Computed values

EV93 predicts that CaPdF5 (C2/c) (remark: doubtful: a missing or small moment may come from starting with too little spin, or none) has a theoretical largest E_g near the Fermi energy of 3.626 eV and a theoretical ε(lowest unoccupied) − ε(highest occupied) of 0.000 eV.

PET-OMat-S (machine-learned potential) predicts that selenium on the tellurium site (Se_Te) in trigonal La₆IrTe₂ (P31m) (1 in 6) has a substitutional energy of -0.23 eV.

SevenNet-l3i5 (machine-learned potential) predicts that hexagonal HfTaB₄(11-20) surface (P6/mmm) (6.2 Å film) has a surface energy σ of 2.14 J m-2.

PET-MAD-S 1.6 (machine-learned potential) predicts that monoclinic Ag₂B₂SSe₃ (C2) has a formation enthalpy of -0.20 eV per atom.